NbCo2Ni (R-3m, No. 166) / r2SCAN meta-GGA / density 9.41 g/cm³